| Compound | Symmetry | Theory | ΔH_f [eV/atom] |
|---|---|---|---|
| Mn3Fe2 | R-3m | DFT (r2SCAN) | 0.16 |
| cavoite (CaV3O7) | - | r2SCAN+U | -2.72 |
| Ti6GaC5Sb | P21/m | DFT (r2SCAN) | -0.87 |
| CsNi2B2 | Pmm2 | DFT (r2SCAN) | 0.08 |
| Hg(NO3)I | Pnma | r2SCAN+D4 | -0.37 |
| Sc6Ta3C8Br | P-3m1 | DFT (r2SCAN) | -0.87 |
| Co16MoO4(TeO6)4(TeO3)3 | P1 | r2SCAN+U+rVV10 | -1.29 |
| Bi12Te17 | C2/m | r2SCAN+rVV10 | -0.19 |
| AgCdVO4 | Pnma | DFT (r2SCAN) | -1.76 |
| Cd2TeSe | Cmmm | r2SCAN+rVV10 | -0.57 |
| YAg5Te4 | P2/c | r2SCAN+rVV10 | -0.44 |
| Ni6Ag3Cd2In13 | Amm2 | DFT (r2SCAN) | -0.14 |
| CuCdBeAlTe4 | I-4 | r2SCAN+rVV10 | -0.43 |
| Lu3Nb6C8 | P-31m | DFT (r2SCAN) | -0.62 |
| NbMoGe2Sb2 | Pmma | DFT (r2SCAN) | -0.17 |
| Au3TaTe4 | P-43m | r2SCAN+rVV10 | -0.19 |